Simulation summary

* 3C-SiC in F-43m, Be on C's site: DD-RSH-CAM d_min(Be–Si), q = +1 2.10 Å, displacement of Be from the lattice site in charge state +1 0.01 Å, d_min(Be–Si), q = 0 2.01 Å, displacement of Be from the lattice site in charge state 0 0.07 Å